Calculated properties

Ru(C4H6)⁻ + C6H6 channel of dissociative attachment to Ru(C6H6)(C4H6) in the gas phase, ligand: butadiene | r2SCAN-D4//ωB97X-D3(BJ) (remark: not checked against measurements) | thermodynamic threshold (T = 0 K) 2.63 eV
cubic Sc4Ir7Ge6 (space group Im-3m, No. 229), r2SCAN structure | HSE06 + Boltzmann transport with a constant mean free path (remark: the same calculation in r2SCAN missed its lab check) | ordinary RH (295 K, B → 0) -1.14 ×10⁻¹⁰ m³/C
gaseous FeCp(CO), name: carbonyl(cyclopentadienyl)iron | ωB97M-V//ωB97X-D3(BJ) (remark: a ground state's spin is unsure) | AIE 6.94 eV
In-Ga-Zn oxide (amorphous, 3:1:2 metal atomic ratio), Zn atom (bonded to 4 O; 2.62 Å from the defect) at interstitial H (charge -1; as a hydroxyl; nearest metals Zn at 2.5 Å, Ga at 2.6 Å, Zn at 2.6 Å, Zn at 2.6 Å and In at 2.7 Å) | HSE06 on r2SCAN geometries (remark: such values missed their lab check; a learned potential made the glass; it may ionize in a larger cell; metals trap two of the electrons, and in HSE06 such forms are almost never as stable as charge +1; includes a lasting rearrangement of the glass) | ⁶⁷Zn NMR quadrupolar coupling parameter C_Q 17.0 MHz
Si(110) covered by a monolayer of hydrogen (one atom bound to each uppermost Si), reaction Si-H* + Si2H6 → Si-SiH3* + SiH4, 1.25 nm² cell | HSE06-D3(BJ)//r2SCAN+rVV10 (remark: r2SCAN+rVV10 missed its lab check on barriers) | activation energy Ea referenced to the adsorbed state 2.31 eV | apparent activation energy relative to the separated reactants 1.97 eV
dissociation step *Rh(CH2CHCH2)(CO)2 → *Rh(CH2CHCH2)(CO) + *CO on the (110) facet of RhAl terminated by both Al and Rh | optB88-vdW//rev-vdW-DF2 (remark: the same calculation in rev-vdW-DF2 missed its lab check) | Ea from the adsorbed reactant 0.26 eV | apparent activation barrier, referenced to the gas-phase reactant -2.63 eV
amorphous HfO2 with 6.7 OH per nm², reaction O-[C3H9Si]* + Hf(MeCp)2Me(OMe) → O-Hf(MeCp)2(OMe)* + [C3H9Si]Me (Hf(MeCp)2Me(OMe) = methoxo(methyl)bis(methylcyclopentadienyl)hafnium) at a full inhibitor layer of (dimethylamino)trimethylsilane (bound by SiMe3(NMe2) + H* → SiC3H9* + C2H7N; 2.5 per nm²), 1.19 nm² cell, gas at 10 Pa | transition-state theory on optB88-vdW//r2SCAN+rVV10 (remark: not checked against measurements; a higher saddle may lie on the way; a spectator ligand has slipped on or left its metal; an unconfirmed saddle; one patch of a glass that a learned potential made; with estimated vibrations) | log10 of the forward rate constant from the adsorbed state (s⁻¹) at 250 °C -23.3
an isolated pair of neutral Si and Ga atoms, lowest electronic state found | scalar-relativistic r2SCAN | highest occupied molecular orbital (HOMO) energy at r = 0.5 Å -3.44 eV | highest occupied molecular orbital (HOMO) energy at r = 0.6 Å -6.79 eV | highest occupied molecular orbital (HOMO) energy at r = 0.7 Å -7.53 eV | highest occupied molecular orbital (HOMO) energy at r = 0.8 Å -7.13 eV | highest occupied molecular orbital (HOMO) energy at r = 0.9 Å -6.72 eV | highest occupied molecular orbital (HOMO) energy at r = 1 Å -6.71 eV